Simulation summary

thermal ALD of TiSi2 on Si-terminated C49-TiSi2(021) (axes a < c < b) from TiI4, then SiH4, then H2, doses: 10 Pa for 2 s then 100 Pa for 10 s then 100 Pa for 10 s, with 5 s purges / a mean-field microkinetic model on rev-vdW-DF2 (worse than guessing on published processes) (remark: this model missed its lab check; some by-products' volatility is assumed; self-limited growth) / net number of Si atoms deposited per unit area per cycle at 300 °C: 2.5 atoms/nm² / net number of Ti atoms deposited per unit area per cycle at 300 °C: 1.3 atoms/nm² / net number of Si atoms deposited per unit area per cycle at 400 °C: 3.8 atoms/nm² / net number of Ti atoms deposited per unit area per cycle at 400 °C: 1.9 atoms/nm²
thermal ALD, film: WSi₂, starting surface: tetragonal WSi₂(112), Si-terminated, pulse sequence: WCl₅, SiH₂Cl₂, doses: 10 Pa for 2 s then 100 Pa for 10 s, with 5 s purges / a mean-field microkinetic model on optB88-vdW//rev-vdW-DF2 (worse than guessing on published processes) (remark: this model missed its lab check; some by-products' volatility is assumed; saturation is unsure, as dense layers rebuild the surface; no growth of WSi2; that may be false, as this functional puts deposition too far uphill) / net number of Si atoms deposited per unit area per cycle at 100 °C: 0.00 atoms/nm² / net number of W atoms deposited per unit area per cycle at 100 °C: 0.00 atoms/nm² / net number of Si atoms deposited per unit area per cycle at 200 °C: 0.00 atoms/nm² / net number of W atoms deposited per unit area per cycle at 200 °C: 0.00 atoms/nm² / net number of Si atoms deposited per unit area per cycle at 300 °C: -0.0055 atoms/nm² / net number of W atoms deposited per unit area per cycle at 300 °C: 0.00 atoms/nm²
thermal atomic layer deposition of TaSi₂ on the silicon-terminated (101̄2) surface of TaSi₂ from Ta(N(CH₃)₂)5 followed by Si₂H₆, doses: 10 Pa for 2 s then 100 Pa for 10 s, with 5 s purges / a mean-field microkinetic model on RPBE//rev-vdW-DF2 (worse than guessing on published processes) (remark: this model missed its lab check; the model has no sink for the precursor's carbon, so any that stays limits growth; saturation is unsure, as dense layers rebuild the surface; no growth of TaSi2; that may be false, as this functional puts deposition too far uphill) / net number of Si atoms deposited per unit area per cycle at 100 °C: 0.00 atoms/nm² / net number of Ta atoms deposited per unit area per cycle at 100 °C: 0.00 atoms/nm² / net number of Si atoms deposited per unit area per cycle at 200 °C: 0.00 atoms/nm² / net number of Ta atoms deposited per unit area per cycle at 200 °C: 0.00 atoms/nm² / net number of Si atoms deposited per unit area per cycle at 300 °C: 0.00 atoms/nm² / net number of Ta atoms deposited per unit area per cycle at 300 °C: 0.00 atoms/nm²